Computed values

## formation of neutral [Sn(C3H2O4)(H2O)2] plus H2O and H⁺ from the [Sn(C3H3O4)(H2O)3]⁺ cation in water, ligand, in any protonation state: malonate
r²SCAN-D4/SMD//B3LYP-D4 with 12 explicit outer waters results
remark: the same calculation in ωB97M-V/SMD missed its lab check; the method's mean absolute error on like measurements is 2.6 log units
acid dissociation constant (pKa) at 25 °C: 1.8

## monoclinic ZrO2 in P21/c, Ta on Zr's site next to a vacancy of O, charge 0, spin 1/2, on the O site with 4 Zr at a mean 2.21 Å, about C1 symmetry, nucleus: Zr with 6 O at 2.08 to 2.22 Å, 3.34 Å from the atom with the most spin
r²SCAN on HSE06 geometries results
remark: not checked against measurements
C_Q(⁹¹Zr): -42.6 MHz

## the aqueous conversion of [Co(C2H7O7P2)(H2O)4]²⁺ (octahedral, singlet, ligand bound by 2 phosphoryl O, protonated at alcohol O and phosphoryl O ×3) to [Co(C2H7O7P2)(H2O)5]²⁺ (octahedral, singlet, ligand bound by 1 phosphoryl O, protonated at alcohol O and phosphoryl O ×3), balanced by liquid water; ligand, in any protonation state: 1-hydroxyethane-1,1-diphosphonate
PBE0-D3(BJ)/SMD//B3LYP-D4 with no outer waters results
remark: not checked against measurements
standard Gibbs free energy change at 25 °C: 8.9 kJ mol⁻¹

## rearranged configuration of a-SiO2 with free surface OH after HCl adsorption at 2.8 molecules/nm², removal of one surface atom as H2O(g), 1.45 nm² supercell
HSE06//r²SCAN+rVV10 results
remark: not checked against measurements; a rebuilt layer, which a real surface needn't reach; an upper bound; one patch of a glass that a learned potential made
removal energy at the easiest site found, with any ligands taken from the surface: 0.61 eV

## fluorinated anatase TiO2(101), with 5.2 terminal F and 5.2 bridging F per nm², C atom (bonded to H, N and C; one of 2 alike) of intact adsorbed pyridine, 0.86 nm⁻² coverage
r²SCAN+rVV10 results
C–H bond length: 1.08 Å
C–N bond length: 1.34 Å
C–C bond length: 1.38 Å
perpendicular height above the outermost heavy atom of the adsorbate-free substrate: 0.8 Å

## amorphous In-Ga-Zn-O (In:Ga:Zn = 10:1:1), In atom (bonded to 5 O and 1 H; to 5 O without the defect; 1.97 Å from the defect) at interstitial H (charge -1; as H on metal; nearest metals In at 1.9 Å, In at 2.0 Å, Zn at 2.5 Å, In at 3.0 Å and In at 3.6 Å)
r2SCAN results
remark: such values missed their lab check, which had only other elements; a learned potential made the glass; usually not the lowest form at this charge
¹¹⁵In nuclear quadrupole coupling constant (C_Q): 196 MHz
η_Q: 0.84

## N substituting for O near the a-HfO2/a-SiO2 interface, site in the amorphous HfO2 film, 0.7 Å off interface 1, bonds to 1 hafnium and 1 silicon
HSE06 results
remark: one site in one model
net spin moment of the cell at charge +2: 1 μ_B
N–O bond length, the shortest bond of the N atom, in charge state +2: 1.357 Å
Q(N) from IAO analysis, charge state +2: -0.34 e
peak single-atom spin from Hirshfeld population analysis, on N, in the +2 charge state: 0.62 μ_B

## amorphous In-Ga-Zn oxide (In:Ga:Zn = 2:1:3), Zn atom (neighbours O at 1.91, 1.95, 2.12, 2.24 and 2.31 Å; nearest metal Zn at 2.67 Å; 3.49 Å from the defect) at an O vacancy (charge +2; the missing O was bonded to 3 In and 1 Zn; nearest metals In at 2.3 Å, In at 2.3 Å, In at 2.4 Å, Zn at 2.8 Å and Zn at 3.3 Å)
r2SCAN results
remark: such values missed their lab check; a learned potential made the glass
QCC C_Q for Zn-67: -15.9 MHz
η_Q: 0.58

## Al diffusion in bulk hcp Ru
PBEsol results
remark: the same calculation in r2SCAN missed its lab check
relative energy of substitutional Al, referenced to the most stable Al state there: 0.00 eV
substitutional aluminum–ruthenium vacancy pair energy relative to the most stable aluminum state there: 2.81 eV

## aqueous Si-N bond-breaking etch reaction between two HF molecules and the Si(NHSiH3)2(NH2)-NHSiH3 cluster model of SiN_x, with 3 extra water molecules treated explicitly, 1 mol L⁻¹ preassembled etchant, via an associative pathway
ωB97M-V/SMD//B3LYP-D4 results
remark: this method missed its lab check; the change with temperature is unreliable; ωB97M-V's Si-N barriers are far below those from measured etch rates
Gibbs free energy of activation ΔG‡ at 80 °C for the greatest climb from the reactants or any previously reached minimum: 34.8 kJ mol⁻¹
log10(k_Eyring/s⁻¹) per bond at 80 °C with 1 mol/L pre-associated etchant: 7.7

## gaseous SnS, name: tin monosulfide
binary-encounter-Bethe (BEB) theory on G0W0 levels//ωB97X-D3(BJ) results
remark: not checked against measurements
electron-impact TICS at 10 eV: 0.305 Å²
electron-impact TICS at 12 eV: 1.64 Å²
electron-impact TICS at 15 eV: 3.44 Å²
electron-impact TICS at 20 eV: 5.75 Å²
electron-impact TICS at 30 eV: 8.19 Å²
electron-impact TICS at 50 eV: 9.21 Å²

## short-circuited TiN(111)/wz-Al0.67Sc0.33N(0001)/TiN(111) heterostructure with each electrode terminated by its Ti plane, 8 cation planes, ordered alloy, zigzag minority-cation chains, rock-salt TiN matched to film, abrupt, single domain, Ru-for-metal swap in the first electrode plane at the top interface, polarized toward the top interface
r²SCAN+rVV10 results
remark: not checked against measurements; the electrode is strained by up to 5.6%
normal component of the electric field within the film (negative if directed against the polarisation): 6.3 MV/cm

## reaction intermediate (MoOCl3 + BCl3 → Mo(BCl2O)Cl4, addition, gas phase), doublet, old and new bonds both present
PBE0-D3(BJ)//ωB97X-D3(BJ) results
remark: not checked against measurements
298 K enthalpy referenced to the isolated reactants: -23.3 kJ mol⁻¹

## the reaction Rh(C2H4)2(Cp)* → Rh(C2H4)(Cp)* + C2H4* on Rh(100)
RPBE//rev-vdW-DF2 results
remark: this method puts whole depositions too far uphill; an adsorbate's ring lies on the surface, and has nearly left its metal; a bond is so stretched that an adsorbate may be little more than its pieces; a pose with a barely broken bond is lower
reaction energy for separately adsorbed reactants and products: -0.92 eV

## a single Al adatom on Au(111) under 1.5% of biaxial compression
transition-state theory on RPBE with r²SCAN+rVV10's prefactor results
remark: not checked against measurements; the prefactor is assumed, and may be tenfold off; only a scale, as the barrier is under 3 kT
surface exchange rate per path for the adatom at 100 °C: 1.9e+11 s⁻¹
surface exchange rate per path for the adatom at 250 °C: 4.4e+11 s⁻¹
surface exchange rate per path for the adatom at 400 °C: 7.1e+11 s⁻¹

## F-covered W(100) at a coverage of 7.5 F atoms/nm², starting from the clean surface, 0.80 nm² supercell
r²SCAN+rVV10 results
remark: r2SCAN+rVV10's magnetism here may be an artefact; this method missed its lab check on level shifts
work function: 6.10 eV
change in work function from the unmodified surface: 1.67 eV